Computed values

1. Co2Al3 (space group P-3m1): HISS bulk modulus 165 GPa